First-principles data

* largely disordered Cd3Ir on amorphous ZrO2 with 4.5 O/nm² between them: DFT (r2SCAN) (remark: a learned potential made the glass; this method failed its lab check) Φm,eff 4.830 eV
* W3Co/amorphous HfO2: DFT (r2SCAN) (remark: a learned potential made the glass; this method failed a lab check: effective work function on HfO₂) Φm,eff 3.915 eV
* Hf3Sn/amorphous Al2O3: DFT (r2SCAN) (remark: a learned potential made the glass; this method failed a lab check: effective work function on HfO₂) Φm,eff 3.692 eV
* GaIn/amorphous SiO2: DFT (r2SCAN) (remark: a learned potential made the glass) Φm,eff 4.061 eV, work function of the metal surface exposed by separating the interface 4.012 eV, work of separation W_sep without relaxation 0.126 J m⁻²
* ScW/amorphous ZrO2: DFT (r2SCAN) (remark: a learned potential made the glass; this method failed a lab check: effective work function on HfO₂) Φm,eff 3.628 eV
* IrW/amorphous HfO2: DFT (r2SCAN) (remark: a learned potential made the glass; this method failed a lab check: effective work function on HfO₂) Φm,eff 4.249 eV
* Al3Sb on amorphous HfO2: DFT (r2SCAN) (remark: a learned potential made the glass; this method failed a lab check: effective work function on HfO₂) Φm,eff 3.473 eV
* crystalline WC/amorphous HfO2: DFT (r2SCAN) (remark: a learned potential made the glass; this method failed its lab check) Φm,eff 4.370 eV
* Mn3Ta/amorphous HfO2: DFT (r2SCAN) (remark: a learned potential made the glass; this method failed a lab check: effective work function on HfO₂) Φm,eff 3.825 eV
* Re3Mo/amorphous SiO2: DFT (r2SCAN) (remark: a learned potential made the glass) Φm,eff 4.105 eV, work function of the metal surface exposed by separating the interface 4.022 eV
* crystalline Tc/amorphous HfO2: DFT (r2SCAN) (remark: a learned potential made the glass; this method failed its lab check) Φm,eff 4.236 eV
* Ru3Nb/amorphous ZrO2: DFT (r2SCAN) (remark: a learned potential made the glass; this method failed a lab check: effective work function on HfO₂) Φm,eff 4.322 eV